Simulation summary

Compound, System, Theory, Remark, Initial-state O 1s core-level shift (CLS) from the mean O binding energy in the defect-free film [eV], "O 1s binding energy shift without final-state effects, relative to the same atom in the absence of the defect [eV]"
InGaZnO4 quenched into the amorphous state at 3 K ps⁻¹, "O atom (bonded to 1 In, 2 Ga and 1 Zn; 3.17 Å from the defect) at an O vacancy holding one H (charge -1; as H on metal; the missing O was bonded to 2 In and 1 Ga; nearest metals Ga at 1.5 Å, In at 1.8 Å, In at 2.3 Å, Zn at 3.1 Å and Zn at 3.2 Å)", DFT (r2SCAN), "not checked against measurements; a learned potential made the glass; it may ionize in a larger cell; metals trap two of the electrons, and in HSE06 such forms are almost never as stable as charge +1; without the cell's charged background, about 0.2 eV higher per unit of positive charge; with the core hole its sign may differ", 0.55, -0.31
a-InGaZnO (In:Ga:Zn = 1:1:4), "O atom (bonded to 2 In and 2 Zn; 3.32 Å from the defect) at interstitial H (charge -1; as H on metal; nearest metals Zn at 1.7 Å, Zn at 1.8 Å, Zn at 2.2 Å, Zn at 2.7 Å and Zn at 2.9 Å)", DFT (r2SCAN), "not checked against measurements; a learned potential made the glass; usually not the lowest form at this charge; without the cell's charged background, about 0.2 eV higher per unit of positive charge; with the core hole its sign may differ", 0.55, 0.10
a-InGaZnO (In:Ga:Zn = 2:1:1), "O atom (bonded to 2 In and 1 Ga; 3.42 Å from the defect) at an O vacancy holding one H (charge +1; as H on metal; the missing O was bonded to 3 In and 1 Zn; nearest metals Zn at 1.9 Å, In at 2.1 Å, In at 2.5 Å, In at 2.6 Å and Zn at 3.5 Å)", DFT (r2SCAN), "not checked against measurements; a learned potential made the glass; without the cell's charged background, about 0.2 eV higher per unit of positive charge; with the core hole its sign may differ", 0.04, 0.16
amorphous In-Ga-O with In:Ga = 1:2, "O atom (bonded to 2 In and 1 Ga; to 3 In and 1 Ga without the defect; 2.26 Å from the defect) at an O vacancy (charge +2; the missing O was bonded to 1 In and 2 Ga; nearest metals Ga at 2.1 Å, In at 2.1 Å, Ga at 2.2 Å, Ga at 2.6 Å and Ga at 3.4 Å)", DFT (r2SCAN), "not checked against measurements; a learned potential made the glass; includes a lasting rearrangement of the glass; without the cell's charged background, about 0.2 eV higher per unit of positive charge; with the core hole its sign may differ", 0.09, 0.25
a-InGaZnO (In:Ga:Zn = 2:3:1), "O atom (bonded to 1 In and 2 Ga; 2.45 Å from the defect) at an O vacancy holding one H (charge -1; as H on metal; the missing O was bonded to 1 In, 2 Ga and 1 Zn; nearest metals Zn at 1.5 Å, Ga at 1.8 Å, Ga at 2.1 Å, Zn at 2.6 Å and In at 3.6 Å)", DFT (r2SCAN), "not checked against measurements; a learned potential made the glass; metals trap two of the electrons, and in HSE06 such forms are almost never as stable as charge +1; without the cell's charged background, about 0.2 eV higher per unit of positive charge; with the core hole its sign may differ", -0.04, 0.43
a-InGaZnO (In:Ga:Zn = 1:3:6), "O atom (bonded to 1 In, 1 Ga and 2 Zn; 2.88 Å from the defect) at an O vacancy (charge 0; the missing O was bonded to 2 In, 1 Ga and 1 Zn; nearest metals Zn at 1.8 Å, In at 1.8 Å, Ga at 2.3 Å, In at 2.6 Å and Zn at 3.3 Å)", DFT (r2SCAN), not checked against measurements; a learned potential made the glass; it may ionize in a larger cell; with the core hole its sign may differ, -0.31, 0.06
amorphous In-Ga-Zn oxide (In:Ga:Zn = 1:1:2), "O atom (bonded to 1 In and 3 Zn; 3.17 Å from the defect) at interstitial H (charge -1; as a hydroxyl; nearest metals Zn at 2.4 Å, Zn at 2.5 Å, Zn at 2.6 Å, In at 2.8 Å and Zn at 3.1 Å)", DFT (r2SCAN), "not checked against measurements; a learned potential made the glass; it may ionize in a larger cell; metals trap two of the electrons, and in HSE06 such forms are almost never as stable as charge +1; without the cell's charged background, about 0.2 eV higher per unit of positive charge; with the core hole its sign may differ", 0.02, 0.06
a-InGaZnO (In:Ga:Zn = 5:1:3), "O atom (bonded to 2 In and 2 Zn; 2.47 Å from the defect) at interstitial H (charge +1; as a hydroxyl; nearest metals Zn at 2.3 Å, In at 2.6 Å, In at 2.7 Å, In at 2.7 Å and Zn at 3.0 Å)", DFT (r2SCAN), "not checked against measurements; a learned potential made the glass; without the cell's charged background, about 0.2 eV higher per unit of positive charge; with the core hole its sign may differ", 0.07, 0.25
amorphous In-Zn-O with In:Zn = 1:1, "O atom (bonded to 2 In and 2 Zn; 2.47 Å from the defect) at interstitial H (charge -1; as a hydroxyl; nearest metals In at 2.6 Å, Zn at 2.6 Å, In at 2.6 Å, Zn at 2.7 Å and In at 2.9 Å)", DFT (r2SCAN), "not checked against measurements; a learned potential made the glass; it may ionize in a larger cell; metals trap two of the electrons, and in HSE06 such forms are almost never as stable as charge +1; without the cell's charged background, about 0.2 eV higher per unit of positive charge; with the core hole its sign may differ", 0.29, 0.40
In2O3 with an amorphous structure, "O atom (neighbours In at 2.15 Å (which has 5 O), In at 2.17 Å (5 O), In at 2.25 Å (5 O), In at 2.37 Å (6 O); 3.68 Å from the defect) at an O vacancy holding one H (charge -1; as H on metal; the missing O was bonded to 3 In; nearest metals In at 2.1 Å, In at 2.4 Å, In at 2.5 Å, In at 3.2 Å and In at 3.6 Å)", DFT (r2SCAN), "not checked against measurements; a learned potential made the glass; it may ionize in a larger cell; metals trap two of the electrons, and in HSE06 such forms are almost never as stable as charge +1; includes a lasting rearrangement of the glass; without the cell's charged background, about 0.2 eV higher per unit of positive charge; with the core hole its sign may differ", -0.05, -0.76
amorphous In-Zn oxide (In:Zn = 5:1), "O atom (bonded to 3 In and 1 Zn; 3.82 Å from the defect) at interstitial H (charge -1; as a hydroxyl; nearest metals Zn at 2.4 Å, Zn at 2.5 Å, In at 2.7 Å, In at 2.7 Å and In at 3.5 Å)", DFT (r2SCAN), "not checked against measurements; a learned potential made the glass; it may ionize in a larger cell; metals trap two of the electrons, and in HSE06 such forms are almost never as stable as charge +1; includes a lasting rearrangement of the glass; without the cell's charged background, about 0.2 eV higher per unit of positive charge; with the core hole its sign may differ", -0.42, 0.06